DFT results

We ran r2SCAN on Sc2AlGaN4 in Pm (1 + 1 superlattice) and found that its longitudinal acoustic velocity (polycrystalline average) is 7.677 km s⁻¹, its polycrystalline shear wave velocity is 3.724 km s⁻¹ and its θD from elastic constants is 536.4 K. When HfAuIn in F-43m is calculated with PET-MAD-S 1.6 (machine-learned potential), the longitudinal acoustic velocity (polycrystalline average) is 3.741 km s⁻¹, the polycrystalline shear wave velocity is 1.819 km s⁻¹ and the θD from elastic constants is 216.9 K. When fluorite-type PtAl2 in Fm-3m is calculated with SevenNet-l3i5 (machine-learned potential), the longitudinal acoustic velocity (polycrystalline average) is 4.291 km s⁻¹, the polycrystalline shear wave velocity is 1.211 km s⁻¹ and the θD from elastic constants is 158.4 K. When PbS (Fm-3m) is measured, the longitudinal speed of sound is 3460 m/s (NaCl type), the transverse speed of sound is 1910 m/s (NaCl type) and the Debye temperature is 228 K. We ran r2SCAN on rock-salt PbS and found that its longitudinal acoustic velocity (polycrystalline average) is 3.683 km s⁻¹, its polycrystalline shear wave velocity is 2.082 km s⁻¹ and its θD from elastic constants is 230.8 K. We ran LDA on MoWFe2Pt4 in P4/mmm (1 + 1 superlattice) and found that its longitudinal acoustic velocity (polycrystalline average) is 5.244 km s⁻¹, its polycrystalline shear wave velocity is 2.917 km s⁻¹ and its θD from elastic constants is 402.5 K. We ran PET-OMat-S (machine-learned potential) on Be₄CoAl in F-43m and found that its longitudinal acoustic velocity (polycrystalline average) is 9.459 km s⁻¹, its polycrystalline shear wave velocity is 6.180 km s⁻¹ and its θD from elastic constants is 974.9 K. Experiment gives CdSe (P63mc) a longitudinal speed of sound of 3.86 km/s (single crystal, 300 K, piezoelectrically active mode), a transverse speed of sound of 1.59 km/s and a Debye temperature of 181 K. We ran Stillinger-Weber (force field) on zinc-blende CdSe in F-43m and found that its longitudinal acoustic velocity (polycrystalline average) is 4.072 km s⁻¹, its polycrystalline shear wave velocity is 2.333 km s⁻¹ and its θD from elastic constants is 255.1 K. We ran PBEsol on WFePt2 in P4/mmm and found that its longitudinal acoustic velocity (polycrystalline average) is 4.985 km s⁻¹, its polycrystalline shear wave velocity is 2.776 km s⁻¹ and its θD from elastic constants is 379.4 K. When TaCoNiAl in R-3m (2 + 2 superlattice) is calculated with PBEsol, the longitudinal acoustic velocity (polycrystalline average) is 5.343 km s⁻¹, the polycrystalline shear wave velocity is 2.485 km s⁻¹ and the θD from elastic constants is 355.8 K. Measurements on Mg2Si (Fm-3m) find a Debye temperature of 450 K (300 K). We ran r2SCAN on cubic Mg₂Si and found that its longitudinal acoustic velocity (polycrystalline average) is 7.962 km s⁻¹, its polycrystalline shear wave velocity is 5.064 km s⁻¹ and its θD from elastic constants is 598.8 K. We ran PBEsol on HfMn₂Co₂Zn in P-4m2 (superlattice, 2/2 stacking) and found that its longitudinal acoustic velocity (polycrystalline average) is 5.206 km s⁻¹, its polycrystalline shear wave velocity is 2.577 km s⁻¹ and its θD from elastic constants is 370.8 K. When Gd₃GaO in Pm-3m is calculated with MACE-MPA-0 (machine-learned potential), the longitudinal acoustic velocity (polycrystalline average) is 4.142 km s⁻¹, the polycrystalline shear wave velocity is 2.233 km s⁻¹ and the θD from elastic constants is 264.7 K.